Calculated properties

- NO + holey h-BN system (one molecule on a free-standing single layer, six atoms of one ring removed, 6 rim atoms bearing one H apiece), at the transition state for passing through: r2SCAN+rVV10 (remark: the molecule can also react with the sheet) N-O bond length in the molecule 1.163 Å, aperture expansion (mean in-plane nearest-neighbor displacement away from the guest) 0.13 Å, maximum displacement d<sub>max</sub> of any atom in the sheet 1.39 Å, sheet distortion energy ΔE<sub>dist</sub> 0.64 eV, total spin moment M<sub>s</sub> 1 Bohr magnetons